In₃GaSb₄Se₄Te₈ in Pm
functional: rev-vdW-DF2
theoretical density: 6.277 g cm⁻³
mean NN distance: 2.880 Å
a: 7.359 Å
b: 4.199 Å
lattice constant c: 19.42 Å
interaxial angle β in the conventional cell: 99.48 °

Ge₄SeS₃ in Cm
functional: r2SCAN+rVV10
theoretical density: 3.979 g cm⁻³
mean NN distance: 2.430 Å
mean bond length at the S site for 3-fold coordination: 2.420 Å
mean bond length at the Se site for 3-fold coordination: 2.529 Å

MgHg₄Se₂S₂Te in C2
functional: r2SCAN meta-GGA
theoretical density: 6.858 g cm⁻³
mean NN distance: 2.603 Å
a: 6.149 Å
b: 30.13 Å
lattice constant c: 6.148 Å
interaxial angle β in the conventional cell: 90.06 °

Y₂InGaAl₃N₇ in Cm
functional: HSE06 hybrid DFT
theoretical density: 4.901 g cm⁻³
mean NN distance: 1.969 Å
a: 14.53 Å
b: 3.332 Å
lattice constant c: 8.098 Å
interaxial angle β in the conventional cell: 110.6 °

BaSrO₄ in Pmmm
functional: HSE06 hybrid DFT
theoretical density: 4.732 g cm⁻³
mean NN distance: 1.870 Å
mean bond length at the Sr site for 8-fold coordination: 2.659 Å
mean bond length at the Ba site for 8-fold coordination: 2.662 Å

Sn₃SiSe₅O₃ in C2
functional: r2SCAN meta-GGA
theoretical density: 4.818 g cm⁻³
mean NN distance: 2.121 Å
a: 7.545 Å
b: 10.71 Å
lattice constant c: 7.062 Å
interaxial angle β in the conventional cell: 92.59 °

Rb₃ScF₆ (rubidium hexafluoroscandate) in Fm3̄m
functional: HSE06 hybrid DFT
theoretical density: 3.401 g cm⁻³
mean NN distance: 2.337 Å
a: 9.326 Å
mean bond length at the Rb site for 6-fold coordination: 3.091 Å

Mn₃FePt₂Al₆ in I4mm
functional: GGA-PBEsol
theoretical density: 8.406 g cm⁻³
mean NN distance: 2.510 Å
a: 4.193 Å
lattice constant c: 17.37 Å
mean bond length at the Fe site for 14-fold coordination: 2.678 Å
mean bond length at the Mn site for 14-fold coordination: 2.690 Å